First-principles data

## Al2V2O7 (C2/c), (001) surface, 9.7 Å film
r²SCAN results
VBM depth below vacuum: 5.56 eV

## GeSi4 (I41/amd), (001) surface, 13.7 Å film, hydrogen-capped
r²SCAN results
VBM depth below vacuum: 4.97 eV

## monoclinic RhAsTe (P21/c), (010) facet, 12.3 Å thin film
HSE results
remark: doubtful: this k-mesh is coarse for a metal
VBM depth below vacuum: 4.99 eV

## rhombohedral InBiSe2 (R-3m), (10-10) facet, 6.1 Å thin film
HSE results
VBM depth below vacuum: 4.83 eV

## BaPdO3 (C2/m), (100) surface, 4.9 Å film
HSE results
VBM depth below vacuum: 4.55 eV

## tetragonal FrNa2SbS4 (I-42m), (100) facet, 3.7 Å thin film
HSE results
VBM depth below vacuum: 6.28 eV

## CaCO3 (P-1), (001) surface, 12.5 Å film
DFT-LDA results
VBM depth below vacuum: 6.00 eV

## orthorhombic NiTeO4 (Imma), (110) facet, 4.3 Å thin film
r²SCAN results
remark: not the ground state
VBM depth below vacuum: 6.23 eV

## monoclinic MgPb4Se5 (C2/m), (010) facet, 8.4 Å thin film
WC results
VBM depth below vacuum: 4.81 eV

## rhombohedral InGa4AsSb4 (R3m), (11-20) facet, 6.5 Å thin film
HSE results
VBM depth below vacuum: 5.05 eV

## orthorhombic MgHg2Te3 (Cmc21), (100) facet, 13.7 Å thin film
TM results
VBM depth below vacuum: 5.36 eV

## tetragonal Cs4RhO4 (I4/m), (100) facet, 17.2 Å thin film
r²SCAN results
remark: not the ground state
VBM depth below vacuum: 1.92 eV

## orthorhombic GaAl4PAs4 (Imm2), (100) facet, 4.0 Å thin film
GGA-PBEsol results
VBM depth below vacuum: 5.65 eV

## monoclinic CsLiCd3O4 (Cm), (010) facet, 3.7 Å thin film
GGA-PBEsol results
VBM depth below vacuum: 3.45 eV

## SnAu2F8 (P-1), sheet, 2 layers
HSE06+D3(BJ) results
VBM depth below vacuum: 10.18 eV

## trigonal ZrSn2S6 (P-31m), 2D sheet, 1L nanosheet
r2SCAN+D3(BJ) results
VBM depth below vacuum: 7.19 eV

## monoclinic Sn4PtS9Se (Cm), 2D sheet, 1L nanosheet
DFT-LDA results
remark: doubtful
VBM depth below vacuum: 6.60 eV

## SnS2 (I-42d), (110) surface, 10.1 Å film
sX-LDA results
VBM depth below vacuum: 7.23 eV
measured: SnS2 (P-3m1): ionisation energy 6.54 eV

## full-Heusler Ba2AuSb, (110) facet, 8.6 Å thin film
GGA-PBEsol results
VBM depth below vacuum: 3.16 eV

## orthorhombic BeGeN2 (Pna21), (010) facet, 5.9 Å thin film
r2SCAN+rVV10 results
VBM depth below vacuum: 6.29 eV

## monoclinic ordered CdS0.4Se0.6 (C2), (100) facet, 14.2 Å thin film
DFT-LDA results
VBM depth below vacuum: 5.74 eV

## monoclinic CdZn2Se3 (Cc), (010) facet, 6.1 Å thin film
r²SCAN results
VBM depth below vacuum: 5.82 eV

## trigonal In5AlAs6 (P31m), (10-10) facet, 12.7 Å thin film
DFT-LDA results
VBM depth below vacuum: 5.17 eV

## Ga3Al2PAs4 (Cm), (010) surface, 8.0 Å film
WC results
VBM depth below vacuum: 5.13 eV